1. ordered In0.5Al0.5P (space group P-4m2, no. 115), Pt substituting for In (Pt_In): r2SCAN meta-GGA (remark: this charge state isn't settled) Bader charge of the Pt atom in charge state -1 -0.28 e